Calculated properties

Formula & Symmetry & System & Theory & Remark & Result \\
\hline
the aqueous cleavage of the Mo-O bond of MoO2(OH)-OMoO2OH (a cluster model of MoO3) by acid hydrolysis with H3O⁺ & - & 6 further explicit waters, etchant at 1 mol/L, hydrolysis & ωB97M-V/SMD//B3LYP-D4 & this method missed its lab check; the metal has fewer neighbors than in many solids, so may react far more easily than its film; the metal may hold too few waters; ωB97M-V's barriers on metals are below measured ones; forms with a further bridge, which can be much lower, were left out & Gibbs free energy barrier at 25 °C (largest rise from the reactants or any preceding minimum) 38.2 kJ mol⁻¹; log10(k$_{Eyring}$/s⁻¹) per bond at 25 °C with 1 mol/L etchant 6.1 \\
uncovered (110) face of molybdenum & - & band of the antisymmetric deformation of CH3 bonded to two Mo and Pt (mixed with the antisymmetric deformation of CH3 bonded to Pt; the higher in wavenumber of 2 such; one mode per cell) at the reacting site after the step Pt(MeCp)Me3 → Pt(MeCp)Me2* + Me*, 1.1 nm² per periodic cell & rev-vdW-DF2 & not checked against measurements; other bonds also changed, which the equation doesn't show; the product may have lower forms & integrated IR absorption intensity per cell, polarised along the surface normal 0.0 km/mol \\
monoclinic gallia & - & S dopant on an O site, charge +1, spin 1/2, on the O site with 3 Ga at a mean 1.91 Å, about C1 symmetry, nucleus: Ga with 3 O at 1.80 to 1.83 Å and 1 S at 2.22 Å, 2.22 Å from the atom with the most spin & DD-PBE0 on HSE06 geometries & this charge is never the stable one & C$_Q$(⁶⁹Ga) 30.6 MHz; integrated spin magnetization in the atom's Voronoi volume 0.000 electrons \\
S/Au(111) (single adatom) & - & - & r2SCAN+rVV10 & - & nearest Au neighbor distance in the transition-state geometry of the most favorable hop 2.35 Å; z$_{TS}$ − z$_{top}$(clean) for the lowest-barrier hop 1.64 Å; Bader charge at the saddle point for the most favorable hop -0.34 e; size of the adatom's Hirshfeld spin moment at the activated state of the easiest hop 0.00 μB \\
gas-phase reaction between Pt(acac)2 and SiH$_2$I$_2$ that forms Pt(acac)I and SiH$_2$IOC(CH$_3$)(CHC(CH$_3$)(O)) & - & acac: acetylacetonate & ωB97X-D3(BJ) & - & length of the newly formed Pt–I bond in the first product 2.49 Å; Mayer's bond order for the new platinum-iodine bond in the first-listed product 1.05; first product's Hirshfeld charge on platinum 0.19 e; Si-O distance (new bond, second product) 1.72 Å; Mayer bond order of the new Si-O bond in the second product 1.44; Hirshfeld atomic charge of Si in the second reaction product 0.33 e \\
reaction TiF4(g) + Si3H8(g) → TiSi2(s) + SiF4(g) + 4 H2(g) & - & - & rev-vdW-DF2 & this method missed its lab check, putting depositions too far uphill & electronic reaction energy ΔE$_r$ -1.69 eV; reaction free energy at 200 °C with each gas at 1 bar -2.98 eV; reaction free energy at 300 °C with each gas at 1 bar -3.22 eV; reaction free energy at 400 °C with each gas at 1 bar -3.47 eV \\
clean Ir(111) single-crystal surface & - & ordered monolayer of the carboxylic acid C13H23F3O2 (R-COOH → RCOO* + ½ H2, R = 12,12,12-trifluorododecyl), surface density 3.14 molecules per nm², 1 in each cell & r2SCAN+rVV10 on rev-vdW-DF2 geometries & not checked against measurements & bare-substrate work function 5.64 eV \\
amorphous 4:2:3 indium-gallium-zinc oxide & - & Ga atom (neighbours O at 1.82 and 1.97 Å; H at 1.68 Å; nearest metal Zn at 2.76 Å; 1.68 Å from the defect) with the most spin in its sphere at an O vacancy holding one H (charge 0; as H on metal; the missing O was bonded to 1 In, 1 Ga and 1 Zn; nearest metals Ga at 2.1 Å, Zn at 2.2 Å, In at 2.5 Å, Zn at 3.0 Å and Zn at 3.5 Å) & LAK on r2SCAN geometries & not checked against measurements; a learned potential made the glass; it may ionize in a larger cell; the isotropic part lacks core polarization; this form is never the stable one in HSE06 & isotropic average Tr(A)/3 of the ⁶⁹Ga hyperfine tensor 2984 MHz; smallest-magnitude ⁶⁹Ga A-tensor principal value 2904 MHz; ⁶⁹Ga hyperfine tensor eigenvalue of second-largest magnitude 2906 MHz; principal ⁶⁹Ga hyperfine coupling constant of largest magnitude 3143 MHz \\
reaction Ni(CH2CHCH2)2* → Ni(CH2CHCH2)* + CH2CHCH2* on Ni-terminated δ-Ni2Si(100) (axes b < a < c) precovered with 4.8 I per nm² & - & slab cell with a surface area of 1.05 nm² & harmonic transition-state theory on RPBE//rev-vdW-DF2 & the layer rearranges into a higher form than its reference, and a lower one may exist; may be too fast, as any rise to the separated fragments isn't counted & log10(s$_r$) at 300 °C, with s$_r$ the reactive sticking coefficient without blocking by the layer -24.5 \\
amorphous In-Ga-Zn oxide (In:Ga:Zn = 1:3:6) & - & O vacancy holding one H (charge 0; as H on metal; the missing O was bonded to 1 Ga and 3 Zn; nearest metals Zn at 1.8 Å, Zn at 2.0 Å, Ga at 2.2 Å, Zn at 2.5 Å and Zn at 3.2 Å) & r2SCAN meta-GGA & not checked against measurements; a learned potential made the glass; this form is never the stable one in HSE06 & square root of the second central moment of the full EPR spectrum due to In, Ga and H hyperfine interactions 89.9 mT; overall ESR hyperfine broadening from In, Ga and H nuclei (standard deviation σ, single dominant nucleus excluded) 10.0 mT; spin PR (fraction of the ~150-atom supercell) 0.043 \\
amorphous InGaZnO4 (cooled at 3 K/ps) & - & O atom (of a hydroxyl; neighbours Ga at 2.04 Å (which has 5 O), Zn at 2.16 Å (5 O), In at 2.18 Å (6 O); H at 1.001 Å; 1.0 Å from the defect) at interstitial H (charge +1; as a hydroxyl; nearest metals Zn at 2.3 Å, Ga at 2.4 Å, Zn at 2.4 Å, In at 2.6 Å and Zn at 2.7 Å), 1 eV broadening, energy scale calibrated to ZnO's measured peak & r2SCAN with a full core hole & such values missed their lab check; a learned potential made the glass & E$_{onset}$ (O K-edge, σ = 0.25 Mb) 533.86 eV; O K-edge XAS centroid (528–548 eV) 539.60 eV; energy of the sole O K-edge XANES peak 538.7 eV \\
ordered Hf$_{0.5}$Zr$_{0.5}$O$_2$ & Pc & pair made of H at an interstitial site and a Sc dopant on a Hf site, polar orthorhombic phase, Hf and Zr in alternate (001) planes, charge -1, spin 1/2, about C1 symmetry, nucleus: Zr with 7 O at 2.04 to 2.29 Å, 3.55 Å from the atom with the most spin & r2SCAN on HSE06 geometries & hardly checked against measurements for such a metal; this charge is never the stable one; the orbital term is left out, and may be large; the isotropic part lacks core polarization; in a test radical the isotropic part was over 25% off the all-electron value & anisotropic component (A∥ − A$_{iso}$)/2 of the ⁹¹Zr hyperfine tensor -0.58 MHz \\
baddeleyite-type hafnium dioxide & - & pair made of a La dopant on a Hf site and a C dopant on an O site, O site, CN = 4 (Hf), d$_{avg}$ = 2.20 Å, M = 1 μB (q = -2), 0 μB (q = -3), metastable at q = -3 & r2SCAN meta-GGA & the pair isn't bound at some charges & ΔQ (-2/-3) 2.75 amu^½ Å; largest shift in atomic position between the relaxed -2 and -3 charge states 0.11 Å \\
amorphous indium zinc oxide with an atomic In:Zn ratio of 1:1 & - & O atom (bonded to 1 In and 3 Zn at 1.93 to 2.12 Å), no defects, quench #6 & r2SCAN with semicore states & such values missed their lab check; a learned potential made the glass & ¹⁷O quadrupolar coupling constant C_Q -2.65 MHz \\
uncovered (0001) face of titanium & - & C atom (in C5H7O; bonded to H and 2 C, and to Ti of the surface) of reacted acetylacetone (enol) (split into C5H7O (on Ti), O (on Ti) and H (on Ti)), adsorption density 0.84 nm⁻² & r2SCAN ΔSCF on r2SCAN+rVV10 geometries & its lab check passed, but had no case like this; other products may be lower & C 1s core-level binding energy relative to E$_F$ (calibrated against one experimental peak) 283.92 eV \\
reaction Al(CH3CH(CH2)CH3)2(iPr-amd)* → Al(CH3CH(CH2)CH3)(iPr-amd)* + CH3CH(CH2)CH3* on Al-terminated Ni2Al3(10-11) & - & iPr-amd: N,N'-diisopropylacetamidinate & harmonic transition-state theory on RPBE//rev-vdW-DF2 & the reactant is unbound in this method, so this means little & log10(k$_1$/s⁻¹), forward step, T = 200 °C 5.2; log10(k$_1$/s⁻¹), forward step, T = 300 °C 6.6; log10(k$_1$/s⁻¹), forward step, T = 400 °C 7.5 \\
gaseous RuOCl2(CO)2 & - & - & ωB97X-D3(BJ) & spin-contaminated; a ground state's spin is unsure & dipole moment μ 0.65 D \\
TiSi & Pnma & Mo on Ti's site & r2SCAN meta-GGA & - & QTAIM atomic charge q(Mo) 0.27 e; local magnetic moment on Mo 0 μB; Ω$_{rel}$ -2.3 Å3; nearest Mo–Si separation 2.54 Å; nearest Mo–Ti separation 3.19 Å \\
Si(110) with adsorbed H covering the rest of the surface & - & band of the Si-Si stretch of SiH3 bonded to Si (mixed with the Si-Si stretch of SiH2 bonded to two Si; motion of the slab's own bonds; one mode per cell) at the reacting site before the step Si2H5* → SiH* + SiH4(g) (at two bonded surface atoms (Si-Si2H5 and Si-H)), 1.3 nm² per periodic cell & r2SCAN+rVV10 & - & d$_{avg}$ of the bonds involved in the stretching mode 2.340 Å; interatomic force constant along the bond axis, from the Cartesian Hessian 9.3 eV/Å² \\
O-vacancy defect near the Hf$_{0.5}$Zr$_{0.5}$O$_2$(100) (orthorhombic)/Al$_2$O$_3$ (amorphous) interface & - & 5.1 Å into the amorphous Al2O3 from interface 1, total charge 0, reaction: the O vacancy + H2 → 2 H on its cations & r2SCAN+rVV10 & one path at one site in one model; may include a change elsewhere in the stack; not checked against measurements & ΔE$_{FS}$ vs. neutral site + H$_2$(g) -1.25 eV \\
c-boron monoarsenide & - & Pd at an interstitial site, most stable configuration on the diffusion path & r2SCAN meta-GGA & not checked against measurements & defect relaxation volume for q = 0 19.6 Å3 \\
bare Rh(111) & - & surface Rh atom (bonded to 9 Rh, and to Ti of the adsorbate; level with the adsorbate-free surface's top heavy atom; one of 2 alike) beside the adsorbed product of the step TiCl3* → TiCl2* + Cl* (earlier: TiCl4 dissociates at its bond to Cl), coverage 1.01 per nm² & RPBE ΔSCF on r2SCAN+rVV10 geometries & its lab check passed, but had no case like this; the product may have lower forms & Rh 3d5/2 core-level binding energy relative to E$_F$ (calibrated against one experimental peak) 307.02 eV; E$_B$(Rh 3d5/2) − E$_B$(substrate Rh 3d5/2) -0.20 eV \\
the reaction Ru(acac)2(CO)2* + O* → Ru(acac)(CO)2* + CH3C(O)2CHC(CH3)O* on Ru(0001) precovered with 7.5 O per nm² & - & 1.59 nm² cell, acac: acetylacetonate & rev-vdW-DF2 & the barrier may be too low, as DFT didn't follow the whole path; DFT didn't follow the whole path & length of the breaking Ru-O bond in the transition state 2.14 Å; TS C···O distance (bond formation) 1.78 Å; magnitude of the imaginary frequency at the transition state in the rigid-slab approximation 379 cm^-1; net Bader charge of the adsorbate at the transition state -1.29 e; ZPE correction to the forward barrier -0.02 eV \\
amorphous indium gallium oxide with an atomic In:Ga ratio of 1:5 & - & In atom (bonded to 6 O at 2.12 to 2.26 Å), no defects, quench #7 & r2SCAN with semicore states & such values missed their lab check, which had only other elements; a learned potential made the glass & quadrupole coupling constant C_Q of ¹¹⁵In -134 MHz \\